Calculated properties

Within DFT (r2SCAN), monoclinic Li2Sb(CO3)(PO4) (space group P21/m, No. 11) is found to have a nearest neighbours (C–O) of 1.24 Å, a nearest neighbours (P–O) of 1.51 Å, a nearest neighbours (Li–O) of 1.98 Å and a nearest neighbours (Sb–O) of 2.11 Å. Within DFT (r2SCAN), monoclinic La4Rh4Ge3 (space group C2/c, No. 15) is found to have a nearest neighbours (Rh–Ge) of 2.50 Å and a nearest neighbours (La–Rh) of 2.84 Å.